Simulation summary

Calculations on hexagonal Pd2Au intermetallic (P63/mmc) (at 6 GPa) with PBEsol yield a cell parameter a of 4.467 Å, a c lattice constant of 5.275 Å, a density of 14.93 g/cc, a mean nearest-neighbour distance of 2.598 Å and a mean first-shell distance at the Pd site of 2.817 Å.
With PBEsol, we obtain for CsRbSn2Cl6 (P4/mmm) a cell parameter a of 5.495 Å, a c lattice constant of 11.00 Å, a density of 3.342 g/cc, a mean nearest-neighbour distance of 2.970 Å, a shortest Rb–neighbor distance in the first coordination shell of 3.853 Å and a distance from Rb to its farthest first-shell neighbor of 3.885 Å.